Q: What does DFT (r2SCAN) give for Pd$_{3}$BiP (Pnma, #62)?
A: The optical reflectivity R at 450 nm is 53 %, the optical reflectivity R at 550 nm is 56 %, the optical reflectivity R at 633 nm is 61 % and the optical reflectivity R at 650 nm is 62 %.

Task: estimate the r2SCAN+rVV10 result for Pd2SnTe3 (P-3m1).
Answer: optical reflectivity R at 450 nm 64 %, optical reflectivity R at 550 nm 69 %, optical reflectivity R at 633 nm 70 % and optical reflectivity R at 650 nm 70 %